{"compound": "Pb₇S₆Se(1 1 0) slab", "space_group": "C2/m", "system": "8.3 Å film", "method": "r²SCAN", "average nearest-neighbor distance [angstrom]": 2.714, "slab thickness d between the centres of the outermost atoms [angstrom]": 7.318, "closest atom–atom distance [angstrom]": 2.628}